DFT results

We ran PET-OMat-S (machine-learned potential) on dicopper tin trisulfide (space group Imm2) and found that its bulk elastic modulus is 65 GPa. When the (110) surface plane of Co$_2$Hf$_3$Si$_4$ (space group C2/m) (3.6-Å-thick slab) is calculated with DFT-PBEsol, the work function φ is 4.0 eV. When Ag incorporated on the Ca sublattice in LiCaAlN$_2$ (space group P2$_1$/c) (1 out of 8) is calculated with DFT (r2SCAN), the net spin magnetic moment per cell is 1 μB and the highest spin magnetic moment among all atomic sites is 0.210 μB. When the (010) surface plane of CaY$_5$Se$_6$ (space group C2/m) (12.1-Å-thick slab) is calculated with DFT (r2SCAN), the surface energy γ is 1.0 J/m^2. We ran DFT-PBEsol on the (110) surface plane of Ti$_5$NiGa$_4$ (space group P4/mmm) (3.9-Å-thick slab) (remark: doubtful) and found that its N(E) within ~0.2 eV of E$_F$ is 0.977 states/eV per atom. When PbSiGe$_{16}$C$_2$ (space group Pm) is calculated with DFT (r2SCAN) (remark: doubtful: it includes the strain energy of another functional's geometry), the enthalpy of formation is 0.3 eV/atom. When N substituting for O (site 1 of 3) in ZnSiO3 (space group R3m) (4.76% N) is calculated with GW (G0W0@r2SCAN), the calculated largest energy gap near the Fermi level is 3.103 eV and the calculated HOMO-LUMO gap is 3.103 eV. When the (010) surface plane of La$_4$N$_2$SSe$_2$ (space group C2/m) (8.0-Å-thick slab) is calculated with DFT (r2SCAN), the electron affinity is 2.3 eV. We ran PET-OMAD-S (machine-learned potential) on a neutral Ge vacancy (5-fold site) in Sr$_2$Pd$_4$Ge$_3$Si (space group P$\bar{4}$m2) (30-atom host supercell, chemical potentials taken from the elemental phases) and found that its E$_{form}$ is 1.9 eV. When the (10$\bar{1}$0) surface plane of Sc$_6$FeSe$_2$ (space group P$\bar{6}$2m) (19.0-Å-thick slab) is calculated with HISS, the calculated energy gap is 0.0 eV. When Cu incorporated on the Ir sublattice (next to 1 Cr and 11 Ir) in CrIr$_8$ (space group I4/mmm) (1 out of 24) is calculated with vdW-DF2, the N(E) within ~0.4 eV of E$_F$ is 0.911 states/eV per atom. We ran N12 on As incorporated on the Cu sublattice in stannite copper cadmium tin selenide (25% As-doped) (remark: doubtful) and found that its calculated largest energy gap near the Fermi level is 0.223 eV. Experimentally, undoped Cu2CdSnSe4 (tetragonal, I-42m) has a band gap of 0.96 eV. We ran DFT (LDA) on NpSb2 (space group Cmce) and found that its N(E) within ~0.4 eV of E$_F$ is 2.413 states/eV per atom, its spin polarisation near the Fermi level is 85.45 % and its highest spin magnetic moment among all atomic sites is 3.488 μB. Measurements on NpSb2 (Cmce) find an ordered moment of 1.9 μB (LaSb2 type, for Np). We ran DFT-PBEsol on neutral interstitial H in ZrTa$_2$Ir$_9$ (space group P4/mmm) (calculated in a cell of 24 atoms) and found that its N(E) within ~0.4 eV of E$_F$ is 0.415 states/eV per atom. We ran rSCAN on In3GaSe4 (space group Pm-3m) (remark: doubtful: it includes the strain energy of another functional's geometry) and found that its ΔE$_{mix}$ vs. Fm$\bar{3}$m InSe and Fm$\bar{3}$m GaSe is 8.476 meV per atom. We ran OFR2 on neutral antisite As on the Ca sublattice (10-fold site) in Ca$_2$Zn$_2$As$_3$ (space group P$\bar{1}$) (28-atom host supercell, chemical potentials taken from the elemental phases) (remark: doubtful: it includes the strain energy of another functional's geometry) and found that its E$_{form}$ is 4.1 eV.